Relaxed structures from a DFT study of the reaction Be (adatom) + Ga (top layer) → Be (top layer) + Ga (adatom) (incorporation of an adatom) on clean GaP(110)

They can include metastable forms, forms that only their symmetry keeps from distorting, and reference structures, such as a clean host or a free molecule. Many lattices were held, and may come from another functional. Learned potentials proposed many of the starting structures, and made any amorphous part.

A slab (1 Be, 30 Ga, 12 H and 30 P atoms), relaxed in r2SCAN+rVV10 with the first 24 atoms held:
73
Lattice="11.5332 0 0 0 10.8736 0 0 0 22.5" pbc="T T F"
H 1.922 3.625 6
H 5.767 3.625 6
H 9.611 3.625 6
H 1.922 9.062 6
H 5.767 9.062 6
H 9.611 9.062 6
H 0 0.534 6.114
H 3.844 0.534 6.114
H 7.689 0.534 6.114
H 0 5.97 6.114
H 3.844 5.97 6.114
H 7.689 5.97 6.114
P 0 1.359 7.282
P 3.844 1.359 7.282
P 7.689 1.359 7.282
Ga 1.922 2.718 7.282
Ga 5.767 2.718 7.282
Ga 9.611 2.718 7.282
P 0 6.796 7.282
P 3.844 6.796 7.282
P 7.689 6.796 7.282
Ga 1.922 8.155 7.282
Ga 5.767 8.155 7.282
Ga 9.611 8.155 7.282
P 1.917 4.015 9.221
P 5.766 4.025 9.207
P 9.617 4.015 9.222
Ga 0 5.379 9.184
Ga 3.84 5.372 9.179
Ga 7.693 5.372 9.179
P 1.918 9.445 9.223
P 5.767 9.441 9.215
P 9.615 9.446 9.223
Ga 0 10.812 9.183
Ga 3.845 10.805 9.169
Ga 7.688 10.805 9.169
P 0 1.288 11.132
P 3.854 1.314 11.076
P 7.68 1.315 11.075
Ga 1.923 2.657 11.129
Ga 5.767 2.708 11.135
Ga 9.611 2.659 11.13
P 3.827 6.691 11.137
P 7.707 6.691 11.137
Ga 5.767 8.017 11.076
Ga 1.919 8.072 11.119
Ga 9.615 8.072 11.119
P 0 6.684 11.157
P 5.766 9.424 12.95
P 1.941 9.474 13.036
P 9.591 9.475 13.035
Ga 3.88 10.829 12.997
Ga 7.651 10.83 12.994
P 1.952 3.983 13.103
P 5.766 4.026 13.087
P 9.581 3.983 13.104
Ga 0 10.799 13.086
Ga 0 5.332 13.157
Ga 3.875 5.402 13.16
Ga 7.658 5.402 13.16
Be 5.765 2.423 14.404
Ga 1.919 2.2 14.615
Ga 9.615 2.198 14.615
Ga 1.933 7.721 14.559
Ga 9.601 7.721 14.559
Ga 5.767 7.927 14.791
P 4.068 1.275 14.976
P 7.464 1.276 14.973
P 0 1.034 15.212
P 0 6.6 15.157
P 3.854 6.634 15.188
P 7.68 6.634 15.188
Ga 5.77 10.377 15.79

A slab (1 Be, 30 Ga, 12 H and 30 P atoms), relaxed in r2SCAN+rVV10 with the first 24 atoms held:
73
Lattice="11.5332 0 0 0 10.8736 0 0 0 22.5" pbc="T T F"
H 1.922 3.625 6
H 5.767 3.625 6
H 9.611 3.625 6
H 1.922 9.062 6
H 5.767 9.062 6
H 9.611 9.062 6
H 0 0.534 6.114
H 3.844 0.534 6.114
H 7.689 0.534 6.114
H 0 5.97 6.114
H 3.844 5.97 6.114
H 7.689 5.97 6.114
P 0 1.359 7.282
P 3.844 1.359 7.282
P 7.689 1.359 7.282
Ga 1.922 2.718 7.282
Ga 5.767 2.718 7.282
Ga 9.611 2.718 7.282
P 0 6.796 7.282
P 3.844 6.796 7.282
P 7.689 6.796 7.282
Ga 1.922 8.155 7.282
Ga 5.767 8.155 7.282
Ga 9.611 8.155 7.282
P 1.921 4.032 9.199
P 5.772 4.006 9.23
P 9.604 4.012 9.222
Ga 3.859 5.37 9.178
Ga 7.684 5.376 9.183
Ga 11.52 5.373 9.177
P 1.925 9.44 9.218
P 5.774 9.447 9.22
P 9.601 9.445 9.222
Ga 3.848 10.802 9.167
Ga 7.688 10.819 9.183
Ga 11.53 10.799 9.172
P 3.849 1.315 11.076
P 7.683 1.285 11.127
P 11.531 1.301 11.095
Ga 1.919 2.67 11.086
Ga 9.6 2.656 11.131
P 3.871 6.689 11.135
P 11.509 6.711 11.124
Ga 1.93 8.02 11.081
Ga 5.779 8.069 11.112
Ga 9.586 8.075 11.122
Ga 5.777 2.681 11.169
P 7.683 6.668 11.163
P 1.924 4.121 12.973
P 1.926 9.435 12.958
P 5.762 9.466 13.028
P 9.593 9.478 13.035
Ga 0.008 10.797 13.015
Ga 3.838 10.82 12.986
P 9.635 3.988 13.098
Ga 3.912 5.385 13.149
Ga 11.516 5.44 13.144
Ga 7.666 10.851 13.125
P 5.746 3.889 13.194
Ga 7.65 5.296 13.161
Ga 1.911 2.397 14.447
Be 5.819 2.238 14.562
Ga 9.491 2.207 14.613
Ga 5.773 7.721 14.558
Ga 9.607 7.728 14.557
Ga 1.938 7.886 14.744
P 3.827 1.244 15.004
P 0.078 1.155 15.081
P 7.545 1.141 15.164
P 0.008 6.642 15.184
P 3.851 6.619 15.178
P 7.692 6.588 15.157
Ga 2.17 10.343 15.807

A slab (1 Be, 30 Ga, 12 H and 30 P atoms), relaxed in r2SCAN+rVV10 with the first 24 atoms held:
73
Lattice="11.5332 0 0 0 10.8736 0 0 0 22.5" pbc="T T F"
H 1.922 3.625 6
H 5.767 3.625 6
H 9.611 3.625 6
H 1.922 9.062 6
H 5.767 9.062 6
H 9.611 9.062 6
H 0 0.534 6.114
H 3.844 0.534 6.114
H 7.689 0.534 6.114
H 0 5.97 6.114
H 3.844 5.97 6.114
H 7.689 5.97 6.114
P 0 1.359 7.282
P 3.844 1.359 7.282
P 7.689 1.359 7.282
Ga 1.922 2.718 7.282
Ga 5.767 2.718 7.282
Ga 9.611 2.718 7.282
P 0 6.796 7.282
P 3.844 6.796 7.282
P 7.689 6.796 7.282
Ga 1.922 8.155 7.282
Ga 5.767 8.155 7.282
Ga 9.611 8.155 7.282
P 1.918 4.011 9.221
P 5.766 4.004 9.231
P 9.615 4.011 9.221
Ga 0 5.375 9.18
Ga 3.845 5.366 9.172
Ga 7.688 5.365 9.172
P 1.922 9.451 9.218
P 5.767 9.46 9.204
P 9.611 9.451 9.218
Ga 0 10.813 9.184
Ga 3.841 10.814 9.179
Ga 7.692 10.815 9.179
P 0 1.257 11.144
P 3.832 1.27 11.123
P 7.701 1.27 11.123
Ga 1.917 2.641 11.119
Ga 5.767 2.616 11.127
Ga 9.617 2.641 11.118
P 0 6.723 11.127
P 3.849 6.722 11.105
P 7.684 6.722 11.105
Ga 1.924 8.089 11.119
Ga 5.767 8.095 11.094
Ga 9.609 8.089 11.119
P 1.922 4.016 13.048
P 9.612 4.016 13.048
Ga 3.874 5.329 13.022
Ga 7.659 5.329 13.024
P 5.766 9.527 12.983
P 5.767 3.933 13.104
Ga 0 5.364 13.084
P 1.946 9.453 13.064
P 9.586 9.453 13.064
Ga 3.846 0.015 13.162
Ga 7.685 0.015 13.162
Ga -0.001 10.802 13.15
Be 5.767 2.31 14.531
Ga 5.766 7.808 14.471
Ga 1.972 2.25 14.583
Ga 9.562 2.25 14.582
Ga 1.884 7.691 14.564
Ga 9.65 7.691 14.564
P 3.975 1.271 15.123
P 7.558 1.271 15.123
P 3.902 6.591 15.078
P 7.631 6.592 15.078
P 0 1.157 15.165
P 0 6.514 15.187
Ga 5.768 4.67 15.931
